Ta6MoCr in I4/mmm was studied in r²SCAN, where its L* (CIELAB colour) equals 76, its CIELAB a* equals 2, its CIELAB b* (+ yellow, − blue) equals -1 and its colour coordinate C* (CIELAB) equals 2. Zr8O3N in C2/m was studied in r²SCAN, where its L* (CIELAB colour) equals 76, its CIELAB a* equals 0.00, its CIELAB b* (+ yellow, − blue) equals 5 and its colour coordinate C* (CIELAB) equals 5. Within r²SCAN, ZrAgAuZn in F$\bar{4}$3m is found to have a L* (CIELAB colour) of 72, a CIELAB a* of -2, a CIELAB b* (+ yellow, − blue) of 5 and a colour coordinate C* (CIELAB) of 6. Mg5Rh2AgIn2 in P4/mbm was studied in r²SCAN, where its L* (CIELAB colour) equals 85, its CIELAB a* equals 3, its CIELAB b* (+ yellow, − blue) equals 5 and its colour coordinate C* (CIELAB) equals 6. Within r²SCAN, Nb8W2Mo in C2/m is found to have a L* (CIELAB colour) of 81, a CIELAB a* of 2, a CIELAB b* (+ yellow, − blue) of 1 and a colour coordinate C* (CIELAB) of 2. Within r²SCAN, beta-Ni$_{3}$Sb is found to have a L* (CIELAB colour) of 68, a CIELAB a* of 7, a CIELAB b* (+ yellow, − blue) of 0.00 and a colour coordinate C* (CIELAB) of 7. Within r²SCAN, CaRh$_{2}$IrC in P4/mmm is found to have a L* (CIELAB colour) of 80, a CIELAB a* of 2, a CIELAB b* (+ yellow, − blue) of 4 and a colour coordinate C* (CIELAB) of 4. Within r2SCAN+rVV10, Ba2BiTe4 in C2/m is found to have a L* (CIELAB colour) of 73, a CIELAB a* of 0.00, a CIELAB b* (+ yellow, − blue) of 12 and a colour coordinate C* (CIELAB) of 12. Within r²SCAN, Y$_{2}$Ni$_{4}$PtGe$_{3}$ in P$\bar{4}$m2 is found to have a L* (CIELAB colour) of 78, a CIELAB a* of 1, a CIELAB b* (+ yellow, − blue) of 6 and a colour coordinate C* (CIELAB) of 6. Within r²SCAN, Y2Ni4RhSi3 in P-4m2 is found to have a L* (CIELAB colour) of 79, a CIELAB a* of -1, a CIELAB b* (+ yellow, − blue) of 7 and a colour coordinate C* (CIELAB) of 7. Sr$_{3}$In$_{2}$Si$_{2}$ in Immm was studied in r²SCAN, where its L* (CIELAB colour) equals 71, its CIELAB a* equals -3, its CIELAB b* (+ yellow, − blue) equals -3 and its colour coordinate C* (CIELAB) equals 4. Within r²SCAN, Ba2Pd5As4 in Fmmm is found to have a L* (CIELAB colour) of 70, a CIELAB a* of 2, a CIELAB b* (+ yellow, − blue) of 4 and a colour coordinate C* (CIELAB) of 4. Within r²SCAN, CaYNi$_{2}$Si$_{4}$ in Amm2 is found to have a L* (CIELAB colour) of 72, a CIELAB a* of 0.00, a CIELAB b* (+ yellow, − blue) of 1 and a colour coordinate C* (CIELAB) of 1. Zr$_{10}$Sn$_{3}$Bi$_{3}$ in P$\bar{6}$2m was studied in r²SCAN, where its L* (CIELAB colour) equals 76, its CIELAB a* equals -3, its CIELAB b* (+ yellow, − blue) equals 5 and its colour coordinate C* (CIELAB) equals 6. Within r²SCAN, BaMg2AgGa in I4mm is found to have a L* (CIELAB colour) of 84, a CIELAB a* of -3, a CIELAB b* (+ yellow, − blue) of 1 and a colour coordinate C* (CIELAB) of 3. Hf$_{2}$FeCo in Fm$\bar{3}$m was studied in r²SCAN, where its L* (CIELAB colour) equals 76, its CIELAB a* equals -2, its CIELAB b* (+ yellow, − blue) equals 1 and its colour coordinate C* (CIELAB) equals 2. ZnPt$_{3}$O$_{8}$ in R$\bar{3}$m was studied in r2SCAN+rVV10, where its L* (CIELAB colour) equals 51, its CIELAB a* equals 0.00, its CIELAB b* (+ yellow, − blue) equals -4 and its colour coordinate C* (CIELAB) equals 4. Ba4Pt3Ge in Pmm2 was studied in r²SCAN, where its L* (CIELAB colour) equals 70, its CIELAB a* equals 0.00, its CIELAB b* (+ yellow, − blue) equals 2 and its colour coordinate C* (CIELAB) equals 2. Within r²SCAN, ZrPtAgIn in F$\bar{4}$3m is found to have a L* (CIELAB colour) of 73, a CIELAB a* of 0.00, a CIELAB b* (+ yellow, − blue) of -2 and a colour coordinate C* (CIELAB) of 2. WMoNiRu in Pmmm was studied in r²SCAN, where its L* (CIELAB colour) equals 83, its CIELAB a* equals 0.00, its CIELAB b* (+ yellow, − blue) equals -2 and its colour coordinate C* (CIELAB) equals 2. Within r²SCAN, Rh$_{4}$Cu$_{2}$B$_{3}$ in Amm2 is found to have a L* (CIELAB colour) of 77, a CIELAB a* of 1, a CIELAB b* (+ yellow, − blue) of 4 and a colour coordinate C* (CIELAB) of 4. SrAu$_{3}$Ge in I4mm was studied in r²SCAN, where its L* (CIELAB colour) equals 85, its CIELAB a* equals -1, its CIELAB b* (+ yellow, − blue) equals 7 and its colour coordinate C* (CIELAB) equals 7. Within r²SCAN, LaYRu$_{2}$Sn$_{2}$ in Cm is found to have a L* (CIELAB colour) of 75, a CIELAB a* of 1, a CIELAB b* (+ yellow, − blue) of 3 and a colour coordinate C* (CIELAB) of 3. Within r²SCAN, AgCuS$_{2}$ in Pmmm is found to have a L* (CIELAB colour) of 63, a CIELAB a* of 3, a CIELAB b* (+ yellow, − blue) of 10 and a colour coordinate C* (CIELAB) of 11.